First-principles data

clean (110) surface of tungsten, MoOCl4 adsorbed on a full inhibitor layer of acetylacetone (enol) (bound by Hacac → C5H7O2* + ½ H2; 2.7 per nm²), surface cell area 1.48 nm², p = 10 Pa by transition-state theory on rev-vdW-DF2//r2SCAN+rVV10 (remark: not checked against measurements; each molecule is taken to wait as the bound ion; the adsorbed precursor is ionized, so this holds only at about one per cell; with estimated vibrations) → log10 of the equilibrium fractional coverage by the intact molecule at 400 °C, ignoring reactions -2.9
ZnO (P63mc) with Ge on 2.78% of the Zn sites (1.2×10²¹ cm⁻³), periodic array of neutral dopants, at the undoped r2SCAN lattice, no spin-orbit coupling by r2SCAN (remark: the same calculation in HSE06 missed its lab check) → calculated Eg(doped) − Eg(undoped), taken between host-like band edges -0.189 eV
loss of H⁻ from AsH2(CF3) on gas-phase electron attachment to leave neutral AsH(CF3) by ωB97M-V//ωB97X-D3(BJ) (remark: not checked against measurements) → thermochemical reaction threshold ΔE(0 K) 2.35 eV
two-atom system of uncharged Kr and In in free space, energies in the center-of-mass system, classical scattering by the repulsive branch of the lowest state identified by scalar-relativistic CCSD(T) (remark: not checked against measurements) → cross section for momentum transfer at an energy of 100 eV 5.11 Å², cross section for momentum transfer at an energy of 300 eV 3.16 Å², cross section for momentum transfer at an energy of 1000 eV 1.77 Å², cross section for momentum transfer at an energy of 3000 eV 0.921 Å²